Compound & Method & Remark & Result \\
\hline
Cmcm TiSi2(010) on Pm-3n Mo3Ge(100) & r2SCAN+rVV10 & - & ideal work of separation (W_sep) 4.31 J m-2; shortest distance across the interface 2.46 Å; CPD 0.133 eV \\
hexagonal Mg(10-11) grown on rhombohedral CaGa2As2(10-14) & r2SCAN+rVV10 & this method failed a lab check: work of separation & ideal work of separation (W_sep) 0.911 J m-2 \\
hexagonal LaBr3(10-10) grown on tetragonal AlInAs2(100) [zincblende (110)] & r2SCAN+rVV10 & - & ideal work of separation (W_sep) 0.255 J m-2; shortest distance across the interface 2.55 Å; interfacial dipole shift -0.455 eV \\
Pm-3m FeCo(110) on P63/mmc MgMoN2(10-12) & r2SCAN+rVV10 & this method failed a lab check: work of separation & ideal work of separation (W_sep) 3.21 J m-2 \\
I4/mmm In(001) on P21/m TaSe3(10-1) & r2SCAN+rVV10 & - & ideal work of separation (W_sep) 0.523 J m-2; shortest distance across the interface 2.93 Å; CPD -1.14 eV \\
rutile-type IrO2(100) grown on cubic SiC2N4(110) & r2SCAN+rVV10 & this method failed a lab check: work of separation & ideal work of separation (W_sep) 1.06 J m-2 \\
orthorhombic Ba2ZnAs2(010) grown on cubic ZrO2(111) & r2SCAN+rVV10 & - & ideal work of separation (W_sep) 0.755 J m-2; shortest distance across the interface 2.73 Å; interfacial dipole shift -1.75 eV \\
orthorhombic PtSi(011) grown on trigonal NiTe2(0001) & r2SCAN+rVV10 & - & ideal work of separation (W_sep) 1.17 J m-2; shortest distance across the interface 2.55 Å; CPD 0.325 eV \\